DFT results

Task: estimate the HSE06@PBE result for CaZn2P2 (P-3m1) (-3% biaxial strain in the (0001) plane).
Answer: calculated E_g (direct) 2.331 eV